DFT-HSE06 run on inverse spinel SnZn2O4 [P4122], C substitutional on Sn (remark: this charge state isn't settled) finished: nearest-neighbour distance dNN of C (neighbour: O), charge 0 = 1.27 Å, off-center displacement of C (charge state 0) = 1.20 Å
DD-RSH-CAM run on alpha-NbO2, interstitial C atom (remark: this charge state isn't settled) finished: nearest-neighbour distance dNN of C (neighbour: O), charge +6 = 1.40 Å, nearest-neighbour distance dNN of C (neighbour: O), charge +4 = 1.41 Å, nearest-neighbour distance dNN of C (neighbour: O), charge +2 = 1.40 Å, nearest-neighbour distance dNN of C (neighbour: Nb), charge 0 = 2.13 Å